With DFT (r2SCAN), we obtain for a Si dangling bond (backed by three C) with added SH near the interface of Al2O3 on 4H-SiC(0001) (0.9 Å deep in 4H-SiC, interface 1, Si-face (0001) 4H-SiC/Al₂O₃) (remark: one site in one model; the site was built around H, so may be tight; a lower structure may be missing; the passivant also bonds to other atoms; a nearby site is lower; a lower state of another sort isn't counted; its depth differs with its charge; not checked against measurements) a passivation reaction energy (negative if exothermic) exchanging atoms with orthorhombic S8 and H2 molecules (Fermi level at mid-gap of 4H-SiC) of 0.08 eV and a ΔE_r of passivation by H₂S releasing 1/2 H₂ (ΔE_r < 0 exothermic), E_F = midgap of 4H-SiC of 0.36 eV.
With DFT (r2SCAN), we obtain for a Ga dangling bond (backed by two As and one O) with added SH near the interface of Al2O3 on cation-terminated In0.5Ga0.5As(001) (0.3 Å inside In₀.₅Ga₀.₅As from interface 2, where its bottom cation-terminated (001) surface meets Al₂O₃) (remark: one site in one model; the site was built around H, so may be tight; a lower structure may be missing; the passivant also bonds to other atoms; not checked against measurements) a passivation reaction energy (negative if exothermic) exchanging atoms with orthorhombic S8 and H2 molecules (Fermi level at mid-gap of In0.5Ga0.5As) of -0.85 eV and a passivation reaction energy (negative if exothermic) from H₂S, releasing 1/2 H₂, Fermi level at mid-gap of In₀.₅Ga₀.₅As of -0.57 eV.
Calculations on an As dangling bond (backed by two Ga and one Al) with added SH near the interface of Al2O3 on As-terminated GaAs(001) (1.0 Å into the GaAs from interface 2, the lower As-terminated (001) face of GaAs against Al2O3) with hybrid DFT (HSE06) (remark: one site in one model; the site was built around H, so may be tight; a lower structure may be missing; the passivant also bonds to other atoms; not checked against measurements) yield a passivation reaction energy (negative if exothermic) exchanging atoms with orthorhombic S8 and H2 molecules (Fermi level at mid-gap of GaAs) of 0.22 eV and a passivation reaction energy (negative if exothermic) from H₂S, releasing 1/2 H₂, Fermi level at mid-gap of GaAs of 0.65 eV.
Calculations on the Ge dangling bond backed by Ge_2O, with added SH, in the interface region of HfO₂ on a Ge(001) substrate (0.3 Å from the bottom HfO₂/Ge(001) interface (interface 2), on the Ge side) with DFT (r2SCAN) (remark: one site in one model; the site was built around H, so may be tight; a lower structure may be missing; a nearby site is lower; a lower state of another sort isn't counted; not checked against measurements) yield a passivation reaction energy (negative if exothermic) exchanging atoms with orthorhombic S8 and H2 molecules (Fermi level at mid-gap of Ge) of 0.17 eV and a H₂S passivation energy E_pass with 1/2 H₂ evolved (E_F = E_v + E_g/2 of Ge, exothermic if negative) of 0.45 eV.